Li2ZrAs2 (space group P-3m1); r2SCAN meta-GGA; ω$_p$: 1.03 eV; root-mean-square Fermi velocity: 3.76 ×10⁵ m/s; ρλ: 198 ×10⁻¹⁶ Ω m²; ħω_p,min: 0.52 eV; largest intraband plasma frequency: 1.20 eV; product of resistivity and electron mean free path along the most favourable axis: 153 ×10⁻¹⁶ Ω m²
Zr$_5$Mn$_4$Ga (space group #47); r2SCAN meta-GGA; ω$_p$: 1.98 eV; root-mean-square Fermi velocity: 2.02 ×10⁵ m/s; ρλ: 29.1 ×10⁻¹⁶ Ω m²; ħω_p,min: 1.59 eV; largest intraband plasma frequency: 2.59 eV; product of resistivity and electron mean free path along the most favourable axis: 18.5 ×10⁻¹⁶ Ω m²
SrIn$_2$Ga (space group #129); r2SCAN meta-GGA; ω$_p$: 4.46 eV; root-mean-square Fermi velocity: 7.52 ×10⁵ m/s; ρλ: 20.3 ×10⁻¹⁶ Ω m²; ħω_p,min: 2.69 eV; largest intraband plasma frequency: 5.12 eV; product of resistivity and electron mean free path along the most favourable axis: 15.9 ×10⁻¹⁶ Ω m²
Zr$_2$Ag (space group #139); r2SCAN meta-GGA; ω$_p$: 3.86 eV; root-mean-square Fermi velocity: 4.83 ×10⁵ m/s; ρλ: 17.0 ×10⁻¹⁶ Ω m²; ħω_p,min: 3.72 eV; largest intraband plasma frequency: 4.12 eV; product of resistivity and electron mean free path along the most favourable axis: 15.7 ×10⁻¹⁶ Ω m²
TiPd$_4$Au$_4$ (space group #139); r2SCAN meta-GGA; ω$_p$: 4.54 eV; root-mean-square Fermi velocity: 7.11 ×10⁵ m/s; ρλ: 18.3 ×10⁻¹⁶ Ω m²; ħω_p,min: 4.36 eV; largest intraband plasma frequency: 4.87 eV; product of resistivity and electron mean free path along the most favourable axis: 16.5 ×10⁻¹⁶ Ω m²
CaPd$_2$Ag$_4$ (space group #139); r2SCAN meta-GGA; ω$_p$: 4.98 eV; root-mean-square Fermi velocity: 7.59 ×10⁵ m/s; ρλ: 15.4 ×10⁻¹⁶ Ω m²; ħω_p,min: 4.38 eV; largest intraband plasma frequency: 5.25 eV; product of resistivity and electron mean free path along the most favourable axis: 13.8 ×10⁻¹⁶ Ω m²
Ba$_2$Pd$_2$Bi$_3$ (space group #63); r2SCAN+rVV10; ω$_p$: 2.23 eV; root-mean-square Fermi velocity: 3.85 ×10⁵ m/s; ρλ: 41.5 ×10⁻¹⁶ Ω m²; ħω_p,min: 1.59 eV; largest intraband plasma frequency: 2.74 eV; product of resistivity and electron mean free path along the most favourable axis: 28.1 ×10⁻¹⁶ Ω m²
Y$_5$Ru$_4$Cu (space group #123); r2SCAN meta-GGA; ω$_p$: 4.92 eV; root-mean-square Fermi velocity: 5.97 ×10⁵ m/s; ρλ: 12.9 ×10⁻¹⁶ Ω m²; ħω_p,min: 4.78 eV; largest intraband plasma frequency: 5.20 eV; product of resistivity and electron mean free path along the most favourable axis: 12.6 ×10⁻¹⁶ Ω m²
Rb$_4$NaCe$_3$O$_8$ (space group #166); r2SCAN+U; ω$_p$: 0.24 eV; root-mean-square Fermi velocity: 0.23 ×10⁵ m/s; ρλ: 207 ×10⁻¹⁶ Ω m²; ħω_p,min: 0.08 eV; largest intraband plasma frequency: 0.29 eV; product of resistivity and electron mean free path along the most favourable axis: 145 ×10⁻¹⁶ Ω m²
YPd$_5$Ga$_2$ (space group #139); r2SCAN meta-GGA; ω$_p$: 3.90 eV; root-mean-square Fermi velocity: 6.34 ×10⁵ m/s; ρλ: 22.0 ×10⁻¹⁶ Ω m²; ħω_p,min: 3.07 eV; largest intraband plasma frequency: 4.26 eV; product of resistivity and electron mean free path along the most favourable axis: 18.3 ×10⁻¹⁶ Ω m²
LaPtCu (space group #187); r2SCAN meta-GGA; ω$_p$: 3.82 eV; root-mean-square Fermi velocity: 4.75 ×10⁵ m/s; ρλ: 17.3 ×10⁻¹⁶ Ω m²; ħω_p,min: 3.35 eV; largest intraband plasma frequency: 4.04 eV; product of resistivity and electron mean free path along the most favourable axis: 15.6 ×10⁻¹⁶ Ω m²
SrCa$_2$ (space group #63); r2SCAN meta-GGA; ω$_p$: 1.41 eV; root-mean-square Fermi velocity: 2.70 ×10⁵ m/s; ρλ: 81.0 ×10⁻¹⁶ Ω m²; ħω_p,min: 1.12 eV; largest intraband plasma frequency: 1.76 eV; product of resistivity and electron mean free path along the most favourable axis: 56.2 ×10⁻¹⁶ Ω m²